1. LiTaO3 [R3c], LiNbO3-type structure, in biaxial tension in (11-20), equal strains in the plane, free along its normal: DFT (PBEsol) average in-plane true stress at 0.8% biaxial strain 2.29 GPa, average in-plane true stress at 2% biaxial strain 5.41 GPa, average in-plane true stress at 4% biaxial strain 9.61 GPa, average in-plane true stress at 6% biaxial strain 12.4 GPa
2. Σ17 (530)[001] symmetric tilt boundary in bcc tungsten containing fluorine impurities, 1.14 solute atoms per nm²: DFT (PBEsol) (remark: the same calculation in r2SCAN missed its lab check) strongest-binding-site segregation energy, relative to the most stable site in bulk W (negative if bound) -2.83 eV
3. gas-phase ligand metathesis of dicarbonyl(cyclopentadienyl)ethylruthenium with BCl₃ giving dicarbonylchloro(cyclopentadienyl)ruthenium and BCl₂CH₂CH₃: ωB97M-V//ωB97X-D3(BJ) (remark: not checked against measurements) H(TS) − H(separated reactants) at 298 K on the singlet (S = 0) surface 29.0 kJ/mol
4. amorphous InGaZnO_x (In/Ga/Zn molar ratio 1/3/6), Zn atom (bonded to 4 O; to 5 O without the defect; 3.85 Å from the defect) at an O vacancy (charge 0; the missing O was bonded to 1 Ga and 3 Zn; nearest metals Zn at 1.4 Å, Ga at 1.6 Å, Zn at 2.4 Å, Zn at 2.6 Å and Zn at 3.3 Å): DFT (r2SCAN) (remark: such values missed their lab check; a learned potential made the glass; includes a lasting rearrangement of the glass) ⁶⁷Zn quadrupole coupling C_Q (eQV_zz/h) 11.5 MHz, asymmetry parameter η of the electric field gradient tensor 0.23
5. cassiterite (SnO₂), Cd-for-Sn substitution (Cd(Sn)), charge -1, spin 1/2, about C2h symmetry, nucleus: Sn with 6 O at 1.98 to 2.08 Å, 3.89 Å from the atom with the most spin, mean of 2 alike: r²SCAN on HSE06 geometries (remark: the isotropic part lacks core polarization) a_iso(¹¹⁹Sn) 32.1 MHz, axial component b of the tin-119 hyperfine tensor (A∥ = A_iso + 2b) -0.43 MHz
6. amorphous InGaZnO_x (In/Ga/Zn molar ratio 2/3/1), Zn atom (bonded to 4 O at 1.88 to 2.03 Å), defect-free, quenched sample 7: DFT (r2SCAN) (remark: such values missed their lab check; a learned potential made the glass) ⁶⁷Zn quadrupole coupling C_Q (eQV_zz/h) -21.2 MHz, asymmetry parameter η of the electric field gradient tensor 0.41
7. InAlP₂ in the P-4m2 structure with 3.12% substitution of In by Ge (3.4×10²⁰ cm⁻³), ordered alloy, periodic array of neutral dopants, at the undoped r2SCAN lattice, no spin-orbit coupling: TASK on r²SCAN geometries (remark: not checked against measurements) computed mean energy of the in-gap dopant band (majority spin, VBM = 0) 1.88 eV, computed E_min − E_VBM for the majority-spin impurity band in the gap 1.64 eV, computed in-gap impurity band (IB) upper edge for majority spin (VBM = 0) 1.98 eV, electron filling of the in-gap majority-spin dopant band 97 %, proportion of the impurity-induced majority-spin gap states residing on germanium 29 %, in-gap IB weight on the NN atoms of Ge (majority spin, ↑) 45 %
8. a-InGaO (In:Ga = 1:2), In atom (bonded to 6 O; to 5 O without the defect; 2.66 Å from the defect) at interstitial H (charge +1; as a hydroxyl; nearest metals In at 2.5 Å, In at 2.5 Å, In at 2.7 Å, Ga at 2.7 Å and Ga at 2.7 Å): DFT (r2SCAN) (remark: not checked against measurements; a learned potential made the glass; without the cell's charged background, about 0.2 eV higher per unit of positive charge; with the core hole its sign may differ) initial-state In 1s core-level shift (CLS) from the mean In binding energy in the defect-free film -0.16 eV, initial-state In 1s core-level binding energy shift relative to the same atom in the defect-free structure -0.04 eV
9. Sb_W in a-WSi₂, mean over sites: PBEsol on r²SCAN geometries (remark: not checked against measurements; a learned potential made the glass) E_sub with μ_Sb and μ_W set to the bulk elements 2.83 eV
10. zinc-blende CdTe [F-43m], Sb on Cd's site, net spin 0 μB at charge +1 and 1 μB at charge 0: hybrid DFT (HSE06) (remark: such values missed their lab check) relaxation energy in charge state +1, from the equilibrium geometry of charge state 0 0.76 eV
11. the gas-phase oxidative addition RhCp + H2S → RhHCp(SH): transition-state theory with Eckart tunneling on r²SCAN-D4//ωB97X-D3(BJ) (remark: the same calculation in ωB97M-V missed its lab check on rates; in ωB97M-V at 300 °C it's limited by collisions, so only an upper bound; part of the path wasn't followed, so the barrier may be higher; needs a change of spin, so may be far slower; overstated, as the saddle lies below the reactants; may be far slower at low pressure) log₁₀ k∞ at 100 °C (triplet PES, k∞ in cm³ molec⁻¹ s⁻¹) -9.4, log₁₀ k∞ at 200 °C (triplet PES, k∞ in cm³ molec⁻¹ s⁻¹) -9.3, log₁₀ k∞ at 300 °C (triplet PES, k∞ in cm³ molec⁻¹ s⁻¹) -9.3, log₁₀ k∞ at 400 °C (triplet PES, k∞ in cm³ molec⁻¹ s⁻¹) -9.3
12. a-InGaZnO₄, O atom (bonded to 2 In and 1 Ga; 3.81 Å from the defect) at an O vacancy with one H 2.2 Å away (charge -1; as H on metal; the missing O was bonded to 1 Ga and 2 Zn; the metals nearest to the vacant site are Zn at 1.6 Å, Ga at 1.7 Å, Zn at 1.7 Å, Zn at 2.7 Å and Zn at 3.3 Å): DFT (r2SCAN) (remark: not checked against measurements; a learned potential made the glass; it may ionize in a larger cell; metals trap two of the electrons, and in HSE06 such forms are almost never as stable as charge +1; without the cell's charged background, about 0.2 eV higher per unit of positive charge; with the core hole its sign may differ) initial-state O 1s core-level shift (CLS) from the mean O binding energy in the defect-free film -0.35 eV, initial-state O 1s core-level binding energy shift relative to the same atom in the defect-free structure 0.24 eV
13. otherwise H-covered diamond(111), reaction PH3(g) → PH2* + H* (dissociative adsorption) at two neighbouring top atoms (bare C and bare C), 0.88 nm² cell: r²SCAN+rVV10 (remark: its electronic state is in doubt) zero-point energy correction to the activation energy from the adsorbed state -0.03 eV
14. aqueous cleavage of the Si-N bond of Si(OH)₃-N(SiH₃)₂ (a cluster model of silicon nitride) by H₂O₂ with its O-O bond intact, 3 further explicit waters, etchant at 1 mol/L, associative path: ωB97M-V/C-PCM//B3LYP-D4 (remark: this method missed its lab check; the change with temperature is unreliable; ωB97M-V's Si-N barriers are far below those from measured etch rates) log10 of the pseudo-first-order Eyring rate constant per bond in s⁻¹ at 80 °C and 1 mol/L etchant -4.7
15. adlayer of EtCp on Al-terminated Ni2Al3(10-11), 1.93 nm² cell: rev-vdW-DF2 (remark: not checked against measurements; a forced packing, past saturation) mean formation energy per adsorbate at 4.7 per nm², against CH₄(g) and H₂(g) 6.50 eV
16. GaAlSb2 [P-4m2], Ge on Al's site, an ordered alloy, with the pure elements as reservoirs: r²SCAN+rVV10 with HSE06 band edges (remark: not checked against measurements) defect formation energy at mid-gap 0.96 eV, lowest-formation-energy charge state at midgap 1 e
17. the aqueous cleavage of the Si-N bond of Si(SiH3)2(NH2)-NHSiH3 (a cluster model of silicon-rich nitride) by F⁻, 3 further explicit waters, etchant at 1 mol/L, associative path: ωB97M-V/SMD//B3LYP-D4 (remark: this method missed its lab check) electronic energy ΔE of the prereaction complex referenced to the free reactants -39.6 kJ/mol, electronic energy change from the separated reactants to the first transition state (forming the Si-F bond) -39.0 kJ/mol, electronic energy of INT1 (adduct) relative to the isolated reactants -47.2 kJ/mol, Eel(TS2, H transfer) − Eel(separated reactants) 2.7 kJ/mol, E_elec rel. to isolated reactants (2nd intermediate, adduct) -3.2 kJ/mol, E_elec(PC) rel. to isolated reactants -61.3 kJ/mol
18. reaction MoCp(CO)2(NO)* → Mo(CO)2(NO)* + (Cp)* on Mo(110) precovered with 6.8 O per nm², 1.75 nm² cell: harmonic transition-state theory on r²SCAN+rVV10//rev-vdW-DF2 (remark: the same calculation in rev-vdW-DF2 missed its lab check on clean surfaces' barriers; DFT didn't follow the whole path; the saddle is mainly another motion than the bond's breaking; may be too fast, as any rise to the separated fragments isn't counted) log10 of the unblocked reaction probability per gas-surface encounter at 300 °C (no blocking by the layer) 0.0
19. pristine ruthenium (0001) substrate, Hf atom (bonded to 4 O, and to Ru of the surface) of intact adsorbed Hf(OtBu)4, coverage 0.63 per nm²: r²SCAN on r²SCAN+rVV10 geometries ground-state Bader charge of Hf 2.28 e, Hf Bader charge (core-hole state, incl. hole charge) 2.11 e, number of electrons gained by the adsorbate on core-hole formation from Bader analysis, which overestimates the charge transfer 1.01
20. monoclinic ZrO₂, complex formed by a F-for-O substitution and a Ca-for-Zr substitution (F(O)–Ca(Zr)), charge -1, on the O site with 3 Zr at 2.05 to 2.16 Å, atom: O with 2 Zr at 1.96 to 2.07 Å and 1 Ca at 2.20 Å, 2.2 Å from the defect: DFT (r2SCAN) ground-state Bader charge of O -1.29 e, Δq_Bader(O) relative to the pristine bulk 0.01 e
21. α-cristobalite SiO2(101) with 4.9 single silanols per nm², reaction Sn-O-H* + Ti(OMe)4 → Sn-O-Ti(OMe)3* + MeOH (next cycle's ligand exchange; following O-H* + SnCl4 → O-SnCl3* + HCl and then O-SnCl3* + H2O → O-SnCl2(OH)* + HCl and then O-SnCl2(OH)* + H2O → O-SnCl(OH)2* + HCl and then O-SnCl(OH)2* + H2O → O-Sn(OH)3* + HCl; the grafted Sn is bonded to one O and one OH of the surface), 1.63 nm² cell: transition-state theory on HSE06-D3(BJ)//r²SCAN+rVV10 (remark: r2SCAN+rVV10 missed its lab check on barriers; a lower path may exist; other bonds change too; the products lie above the transition state; the starting surface has a lower form) base-10 log of the elementary-step rate constant, in s⁻¹, from the adsorbed initial state at 100 °C 2.2, base-10 log of the elementary-step rate constant, in s⁻¹, from the adsorbed initial state at 200 °C 4.3, base-10 log of the elementary-step rate constant, in s⁻¹, from the adsorbed initial state at 300 °C 5.7, base-10 log of the elementary-step rate constant, in s⁻¹, from the adsorbed initial state at 400 °C 6.7
22. wurtzite ZnO with Li on 8.33% of the cation sites and B on 8.33% of the cation sites, stress-free, one quasi-random Zn40Li4B4O48 cell, lowest unconstrained path found for polarization reversal in 48 formula units: HSE06 on r²SCAN+rVV10 geometries computed bandgap energy (at the transition state) 2.6 eV
23. Ge, complex formed by a substitutional S atom and a substitutional Al atom (S(Ge)–Al(Ge)), at the measured lattice, charge 0, spin 1/2, about C3v symmetry, nucleus: Ge with 4 Ge at 2.45 to 2.46 Å, 9.78 Å from the atom with the most spin, mean of 3 alike: PBEsol on HSE06 geometries (remark: the cell is far too small for this state; sensitive to the k-mesh; rough, as it's sensitive to the k-mesh; the isotropic part lacks core polarization) isotropic ⁷³Ge hyperfine constant -8.15 MHz, ⁷³Ge dipolar hyperfine constant T (A∥ = a_iso + 2T) -0.11 MHz
24. RhSi [Pnma], diffusion of interstitial Ar, at rest Ar takes a site of Si and pushes that atom out, in the fastest direction, along [010], under 1 bar of Ar, as if the solution stayed dilute and no compound formed: r²SCAN+rVV10 + harmonic transition-state theory on rescaled r²SCAN geometries and vibrations (remark: not checked against measurements; the small cell strains the interstitial, raising its energy; the small cell strains the saddle, raising its energy; one saddle of the network is mostly a move of host atoms, with an assumed prefactor; a lower path may have been missed) base-10 logarithm of the permeability in atoms per meter per second at 100 °C -130.0, base-10 logarithm of the permeability in atoms per meter per second at 400 °C -65.4, base-10 logarithm of the permeability in atoms per meter per second at 800 °C -35.4